DFT results

Compound, System, Functional, Remark, Result
gas-phase formation of Co(NH₂NH)Cl and HCl from CoCl₂ and N₂H₄ by protonolysis, -, ωB97X-D3(BJ), -, "bond length r(Co–Cl) (reactant 1, reacting bond) 2.09 Å; Co-Cl Mayer BO (reacting bond, reactant 1) 1.13; Co partial charge in the first reactant (Hirshfeld scheme) 0.44 e; length of the reacting H–N bond in the second reactant 1.02 Å; MBO(H–N) for the reacting bond in the second reactant 0.99"
beta-Si₃N₄ (0001) with 6.0 OH and 6.0 NH groups per nm², "reaction O-[C3H9Si]* + Hf(NMe2)4 → O-Hf(NMe2)3* + [C3H9Si]NMe2 (Hf(NMe2)4 = tetrakis(dimethylamido)hafnium) at a full inhibitor layer of (dimethylamino)trimethylsilane (bound by SiMe3(NMe2) + H* → SiC3H9* + C2H7N; 2.0 per nm²), slab cell with a surface area of 1.50 nm²", rev-vdW-DF2//r2SCAN+rVV10, "not checked against measurements; from a constrained structure, not a true saddle; the slab has a lower form", ETS relative to the separated reactants 2.07 eV; activation barrier relative to the adsorbed state 2.53 eV
gaseous HfH2Cl⁻, "singlet, anion of: chlorodihydridohafnium", PBE0-D3(BJ)//ωB97X-D3(BJ), -, singlet–triplet electronic energy gap (ET − ES) 0.11 eV
layered hexagonal (held flat) GaN with Lu on 8.33% of the cation sites, "clamped to the wurtzite phase's (0001) plane at +1% biaxial strain, one quasi-random Ga44Lu4N48 cell", r2SCAN+rVV10, not checked against measurements, unit-cell parameter a 3.253 Å; lattice constant c 4.953 Å